{"compound": "Ta2Nb9", "space_group": "C2/m", "method": "HSE06", "density of states within about 0.4 eV of the Fermi level [states/eV per atom]": 1.196}
{"compound": "Rb4IrO4", "space_group": "I4/m", "method": "r²SCAN", "remark": "not the ground state", "magnetic moment [μB per atom]": 0.3}
{"compound": "CdSnS₂", "space_group": "No. 123", "system": "V_Sn⁰ center, 32-site supercell", "method": "HSE06+D3(BJ)", "density of states within about 0.4 eV of the Fermi level [states/eV per atom]": 0.168}
{"compound": "Ba₃Se₂Po", "space_group": "No. 164", "method": "r²SCAN", "calculated band gap [eV]": 1.8}
{"compound": "WGe₂ (tungsten digermanide)", "space_group": "No. 139", "system": "Ni_Ge center, 25% Ni doping", "method": "HSE06", "density of states within about 0.4 eV of the Fermi level [states/eV per atom]": 0.653}
{"compound": "Cd₂Zn₃SSe₄(100)", "space_group": "No. 5", "system": "4.6 Å slab", "method": "GGA-PBEsol", "ionization energy [eV]": 6.0}
{"compound": "half-Heusler TiRhSb", "method": "GGA-PBEsol", "hole mass (harmonic mean over directions) [m_e]": 0.691, "shear modulus (Hill average) [GPa]": 60.42, "Young's modulus (Hill average) [GPa]": 160.7, "elastic constant C11 [GPa]": 229.4, "elastic constant C12 [GPa]": 121.0}
{"compound": "tetragonal molybdenum digermanide", "method": "mBEEF", "density of states within about 0.4 eV of the Fermi level [states/eV per atom]": 0.200}
{"compound": "TiP₂S₆", "space_group": "No. 146", "system": "Liᵢ⁰ center, supercell size: 36 atoms, reference: pure elements", "method": "r²SCAN+D3(BJ)-ATM", "formation energy [eV]": -2.3}
{"compound": "Au₃CuIn(001)", "space_group": "No. 14", "system": "12.5 Å slab", "method": "r²SCAN", "work function [eV]": 4.5}
{"compound": "ordered Hf₀.₅Zr₀.₃₇₅Ti₀.₁₂₅", "space_group": "No. 31", "system": "Na_Zr center (site 1 of 2), 1 of 12 replaced", "method": "r²SCAN", "substitution energy [eV]": 2.0}
{"compound": "Y₃CBi(100)", "space_group": "No. 127", "system": "6.9 Å slab", "method": "GGA-PBEsol", "work function [eV]": 2.8}
{"compound": "Co₂AgAl₄", "space_group": "No. 166", "method": "MACE-MPA-0 (machine-learned potential)", "lowest optical phonon at the zone centre (negative if imaginary) [cm⁻¹]": 47.91}
{"compound": "Ca₇Mg₂N₆", "space_group": "No. 12", "system": "O_N center (5-fold site), 1 of 12 replaced", "method": "HISS", "calculated widest gap near the Fermi level [eV]": 1.573, "calculated gap between filled and empty levels [eV]": 0.722, "net spin moment of the cell [μB]": 1, "largest spin moment on one atom [μB]": 0.041}
{"compound": "Lu₂Zr₂O₇", "space_group": "No. 12", "method": "HISS", "calculated smallest direct gap [eV]": 6.754}
{"compound": "Co (cobalt)", "space_group": "No. 225", "method": "GGA-PBEsol", "magnetic moment [μB per atom]": 1.6, "experiment": "saturation moment per atom = 1.7 μB (fcc, approximate value)"}